a-Al2O3 (7.2 OH/nm²), reaction InMe3 → InC2H6* + CH3* (InMe3 = trimethylindium), 1.11 nm² cell, gas at 10 Pa / transition-state theory on ωB97M-V//r2SCAN+rVV10 (remark: r2SCAN+rVV10 missed its lab check on sticking probabilities; includes a surface proton's move; one patch of a glass that a learned potential made; the slab has a lower form) / log10 of the rate constant of the reaction from the adsorbed state in s⁻¹ (250 °C) 8.1
Mg-doped wurtzite ZnO with Mg on 50% of cation sites, filling adjacent (0001) planes one after another, stress-free, Zn24Mg24O48 cell, uniform polarization reversal through the layered hexagonal structure / r2SCAN+rVV10 (remark: not checked against measurements) / switching barrier 33.0 meV per formula unit / energy of the reversed state relative to the start, with the dopants left in place 0.0 meV per formula unit
4H-SiC, Fe replacing C (FeC), 4H polytype, quasi-cubic (k) C site, charge +2, 2 unpaired electrons, Fe relaxed off the site, no free-carrier scattering, 1e20 defects/cm³, 300 K, relaxation-time approximation / HSE06 (partly with r2SCAN force constants) + T-matrix and Boltzmann transport (remark: the same calculation in r2SCAN missed its lab check on dopants that give free carriers; the defect's scattering is probably a little low; leaves out scattering by the defect's spin or reorientation; may not be converged in the phonon mesh; from a small supercell, whose images affect the defect strongly) / phonon frequency (below which 50% of the heat is carried) 2.3 THz / phonon mean free path (below which 50% of the heat is carried) 2400 nm
InAs (F-43m) at a substitutional C doping level of 2.8×10²⁰ cm⁻³ (In-site dopant fraction x = 1.56%), periodic array of neutral dopants, at the undoped r2SCAN+rVV10 lattice, no spin-orbit coupling / LAK on r2SCAN geometries (remark: not checked against measurements; its carriers are neither clearly free nor bound) / shift of the valence band edge on doping (aligned at the host's cores) -0.009 eV / spectral weight kept by the valence band edge 97 % / share of the valence band edge on C 0.2 %